{"compound": "CaCrF4", "space_group": "I4/mcm", "system": "H substituting for F, 1 in 16", "method": "DFT (LDA)", "remark": "doubtful: it includes the strain energy of another functional's geometry", "energy of substitution [eV]": 4.70}
{"compound": "SiGeO4", "space_group": "Pnc2", "system": "Ga substituting for Ge, 1 in 4", "method": "PBE+D3(BJ)", "remark": "doubtful: it includes the strain energy of another functional's geometry", "energy of substitution [eV]": 1.31}
{"compound": "(110)-oriented zinc-blende cadmium oxide surface", "system": "10.8 Å slab", "method": "PBE+SOC", "VBM depth below vacuum [eV]": 5.43}
{"compound": "GaAl2N3", "space_group": "P63mc", "system": "neutral Al vacancy (site 2 of 2), 48-atom cell", "method": "DFT-HSE06", "theoretical energy of the lowest unoccupied state relative to the highest occupied state [eV]": 1.130, "total magnetization of the cell [Bohr magnetons]": 3, "maximum atom-resolved spin moment [Bohr magnetons]": 0.554}